ordered ScTa0.5Nb0.5O4 in Immm by B3LYP (remark: doubtful: it includes the strain energy of another functional's geometry) -> energy of mixing from ScTaO4 and ScNbO4 in the Cmmm structure -0.379 meV/atom